Within PET-OMat-S (machine-learned potential), Ga₆PAs₄Sb (P3m1) (remark: without LO-TO splitting) is found to have a top optical phonon of 329 cm-1.

cubic perovskite MoBaO₃ was studied in HSE12s (remark: without LO-TO splitting), where its top optical phonon equals 554 cm-1.

the lanthanum tin oxide La₃SnO (Pm3̄m) was studied in DFT (r2SCAN) (remark: without LO-TO splitting), where its top optical phonon equals 346 cm-1.

Within PET-OMAD-S (machine-learned potential), the Hf-Ru-Ir-Al compound HfRuIrAl (F4̄3m) (remark: without LO-TO splitting) is found to have a top optical phonon of 286 cm-1.

Within r2SCAN+D3(BJ), PN₂F₅ (P1) (under 3 GPa) (remark: doubtful; without LO-TO splitting) is found to have a top optical phonon of 2422 cm-1.

the Ni-Sn compound Ni₃Sn (P6₃/mmc) (+0.8% (101̄0) biaxial strain) was studied in SevenNet-l3i5 (machine-learned potential) (remark: without LO-TO splitting), where its top optical phonon equals 251 cm-1.

the rubidium mercury indium bromide RbHgInBr₆ (P312) (at the lattice parameters of CsHgInBr₆) was studied in DFT (PBEsol) (remark: without LO-TO splitting), where its top optical phonon equals 178 cm-1.

SnCs₂BrCl₃I₂ (Fmm2) (+1% (100) biaxial strain) was studied in DFT (r2SCAN) (remark: without LO-TO splitting), where its top optical phonon equals 276 cm-1.

Within DFT-LDA, ZnGeO3 (Amm2) (remark: without LO-TO splitting) is found to have a top optical phonon of 860 cm-1.

Within DFT (r2SCAN), HgCuAgSiTe₄ (I4̄) (remark: without LO-TO splitting) is found to have a top optical phonon of 342 cm-1.

the cesium lithium antimonide Cs₂LiSb (F4̄3m) was studied in optB88-vdW (remark: without LO-TO splitting), where its top optical phonon equals 152 cm-1.

Within DFT (r2SCAN), Ga2AlSbAs2 (Cm) (remark: without LO-TO splitting) is found to have a top optical phonon of 353 cm-1.

Within optB88-vdW, Sr₄GeSeI₂ (P2/m) (remark: without LO-TO splitting) is found to have a top optical phonon of 169 cm-1.

SnPb₂GeP₄ (I4̄) (at the lattice parameters of Cd₂SnGeP₄) was studied in DFT (r2SCAN) (remark: without LO-TO splitting), where its top optical phonon equals 420 cm-1.

CsCl-type HfCo (at the lattice parameters of CoIn) was studied in DFT (PBEsol) (remark: without LO-TO splitting), where its top optical phonon equals 188 cm-1.

Within DFT (r2SCAN), MoNa₂OF₅ (I4mm) (remark: without LO-TO splitting) is found to have a top optical phonon of 955 cm-1.

Ca3BN3 (P4/mmm) was studied in DFT (r2SCAN) (remark: without LO-TO splitting), where its top optical phonon equals 1724 cm-1.

Within hybrid DFT (HSE06), GaInP₂O₈ (C2) (remark: without LO-TO splitting) is found to have a top optical phonon of 1195 cm-1.

Within B3LYP+SOC, HgAg₂SiS₂Se₂ (C2) (remark: without LO-TO splitting) is found to have a top optical phonon of 474 cm-1.

the hafnium tin oxide Hf₂Sn₂O (P3̄m1) was studied in DFT (r2SCAN) (remark: without LO-TO splitting), where its top optical phonon equals 363 cm-1.

Within PET-OMAD-S (machine-learned potential), SnPbGe3Si3 (Pm) (+1% biaxial strain in the (001) plane) (remark: without LO-TO splitting) is found to have a top optical phonon of 373 cm-1.

In₃AgAs₂Te₂ (P4̄m2) was studied in DFT (PBEsol) (remark: without LO-TO splitting), where its top optical phonon equals 207 cm-1.

Within PET-OMat-S (machine-learned potential), C₉Si (R3m) (remark: without LO-TO splitting) is found to have a top optical phonon of 1282 cm-1.

Within hybrid DFT (HSE06), the strontium copper oxide Sr₂CuO₃ (Immm) (remark: without LO-TO splitting) is found to have a top optical phonon of 518 cm-1.